derived from r2SCAN and from AFQMC on cohesion (with the RPA's size correction) gives Al4C2SeS (space group #82) an AFQMC cohesive energy per unit volume of 0.319 eV/Å³.
derived from r2SCAN and from AFQMC on cohesion (with the RPA's size correction) predicts that MgCdSi2P4 (space group #82) has an AFQMC cohesive energy per unit volume of 0.175 eV/Å³.
derived from r2SCAN and from AFQMC on cohesion (with the RPA's size correction) predicts that Be2PN3 (space group #36) has an AFQMC cohesive energy per unit volume of 0.687 eV/Å³.
derived from r2SCAN and from AFQMC on cohesion (with the RPA's size correction) predicts that ScAl(BO3)2 (space group #148) has an AFQMC cohesive energy per unit volume of 0.759 eV/Å³.